compound, symmetry, experiment, functional, result
ThGeOTe2, #129, -, r²SCAN+rVV10, total magnetic moment per atom 0.00 μB per atom
YTa2Os3, #123, -, r²SCAN, total magnetic moment per atom 0.00 μB per atom
Li5BiS4, #166, -, r²SCAN+rVV10, total magnetic moment per atom 0.00 μB per atom
Li5Cu3O6(O2)2, #12, -, GGA-PBE, volume 9.8 Å3/atom
KCo2F6, Cm, -, r²SCAN+U, volume 13.9 Å3/atom
Hf2VN3, Immm, -, r²SCAN, theoretical density 11.28 g cm⁻³; cohesive energy 7.01 eV atom⁻¹; N(EF) 0.16 per eV per atom
NaMnCrF6, #150, NaMnCrF6 (phase not stated): saturation moment per atom = 0.67 μB (4.2 K), r²SCAN+U, maximum atomic magnetic moment μ_max 4.27 Bohr magnetons; magnetization 0.83 T; energy by which FM order is favored over the best competing order 1 meV per magnetic atom
ZrVGe, #129, -, GGA-PBE, theoretical density 6.99 g cm⁻³; energy above the convex hull of competing phases -68 meV per atom; cohesive energy 5.78 eV atom⁻¹; N(EF) 0.46 per eV per atom
K2Ag4Se3, #12, -, r²SCAN+rVV10, modulus of elasticity in shear 14 GPa; E-modulus 37 GPa
CuCoMnO4, #74, -, r²SCAN+U, total magnetic moment per atom 0.43 μB per atom
LiTl2VO4, I-4, -, r²SCAN, volume 15.9 Å3/atom
LiNiO2 (lithium nickel dioxide), #141, -, r²SCAN+U+rVV10, volume 8.2 Å3/atom